crystal	space group	system	method	remark	result
corundum-type gallium oxide	-	iron interstitial (Fe(i)), defects with charge +2 and 4 unpaired electrons, no phonon scattering by free carriers, mean over crystal directions	HSE06 (partly with r2SCAN force constants) + T-matrix and Boltzmann transport	the same calculation in r2SCAN missed its lab check on dopants that give free carriers; the defect's scattering is probably a little low; leaves out scattering by the defect's spin or reorientation	concentration of defects at which the phonon thermal conductivity at 300 K falls by 10% 3.3e+19 per cm³; concentration of defects at which the phonon thermal conductivity at 300 K falls by 50% 6e+20 per cm³
low-cristobalite SiO2 (101) facet terminated by single silanols at 4.9/nm²	-	Si atom (in C4H12N2Si; bonded to 2 N, and to O of the surface) of the adsorbed product of the step O-SiH(NMe2)2* + H → O-Si(NMe2)2* + H2 (earlier: SiH(NMe2)3 binds at O-H and loses NMe2 as HNMe2), coverage = 0.61/nm2	PBEsol ΔSCF on r2SCAN+rVV10 geometries	its lab check passed, but had no case like this; the product may have lower forms	EB(Si 2p3/2) (adsorbate-free surface E_vac = 0, calibrated to one experimental line) 106.82 eV; Si 2p3/2 binding energy shift relative to the substrate peak -1.59 eV
In-Zn-O in the amorphous phase (In:Zn at. ratio 1:1)	-	O atom (bonded to 2 In and 2 Zn at 1.93 to 2.14 Å), undefected host, quenched structure no. 2	HSE06 on r2SCAN geometries	such values missed their lab check; a learned potential made the glass	C_Q(¹⁷O) -1.98 MHz
the reaction BBB* → B2* + B* on Si-terminated tetragonal WSi2(112)	-	-	r2SCAN+rVV10//rev-vdW-DF2	the same calculation in rev-vdW-DF2 missed its lab check; the surface itself rearranges; a lower path, on which other bonds change too, may exist; only an estimate, as no saddle converged	activation energy from the adsorbed reactant 1.19 eV
Si(100) 2×1 with both atoms of every dimer bearing one Cl	-	etch step Cl2(g) → Cl (near the surface, with no covalent bond to it) + Cl (on a further Si), with none of the surface's bonds parted (the first reaction of Cl2 near the Si-Ge back bond of (*Ge)SiCl3; once the site has reacted with 2 Cl2; Ge in place of two of the site's Si neighbours), 1.18 nm² surface cell	r2SCAN+rVV10	not checked against measurements; includes the strain of a crowded layer	adsorption energy of the unreacted molecule (negative = exothermic) -0.20 eV
Σ3 (112)[1-10] symmetric tilt grain boundary of CsCl-structured RuAl with substitutional Co on Ru sites	-	4.59 solutes per nm² of boundary	PBEsol + Landauer transport	the same calculation in r2SCAN missed its lab check on pure metals' clean boundaries; the solute changed the boundary's structure; what a magnetic solute adds depends strongly on the functional; may not be converged	solute contribution to the specific grain boundary resistance 0.446 fΩ m²; specific resistance 1.07 fΩ m²; mean electron reflection probability 59.4 %; ballistic Landauer conductance per unit area 0.5557 ×10¹⁵ S/m²
I atom loss from gaseous CClBr2I to form CClBr2	-	-	B2GP-PLYP-D3(BJ)//ωB97X-D3(BJ)	not checked against measurements	bond dissociation energy (BDE) at 0 K 1.66 eV
molybdenum	No. 229	substitutional Ta on the Mo site at the maximum of the generalized stacking fault energy (GSFE) curve for 1/2[1-11] slip on the (110) plane	PBEsol on r2SCAN geometries	not checked against measurements	E_seg at the site nearest the fault plane, negative for binding 0.028 eV; minimum segregation energy among sites near the fault, negative if attractive 0.012 eV
amorphous multicomponent oxide with In, Ga and Zn cations in a mole ratio of 3:1:2	-	Ga atom (bonded to 4 O; 3.95 Å from the defect) at interstitial H (charge -1; as H on metal; nearest metals In at 1.7 Å, Ga at 2.9 Å, In at 3.0 Å, In at 3.4 Å and In at 3.4 Å)	DFT-r2SCAN	such values missed their lab check; a learned potential made the glass; usually not the lowest form at this charge	NQCC C_Q for Ga-71 -18.5 MHz; η (EFG) 0.73
gaseous NiCl2(py)	-	name: dichloro(pyridine)nickel	B2GP-PLYP-D3(BJ)//ωB97X-D3(BJ)	not checked against measurements; a ground state's spin is unsure	adiabatic IE 9.49 eV
the aqueous cleavage of the Si-C bond of Si(OSiH3)(OH)2-CH3 (a cluster model of a low-k organosilicate) by HF2⁻	-	3 further explicit waters, etchant at 1 mol/L, associative path	LC-ωPBE-D3(BJ)/SMD//B3LYP-D4	this method missed its lab check	activation free energy at 25 °C (largest rise from the reactants or any earlier minimum) 159.6 kJ/mol; log10(k_Eyring/s⁻¹) per bond at 25 °C with 1 mol/L etchant -15.2
4H-SiC(11-20) covered with hydrogen except at the reacting site	-	band of the bend of SiH bonded to three C (the highest in wavenumber of 3 such; one mode per cell) at the reacting site after the step SiH4(g) → SiH3* + H* (at two bonded surface atoms (bare Si and bare C)), cell area 1.1 nm²	DFT-PBEsol	the product may have lower forms	ω_harm 867 cm-1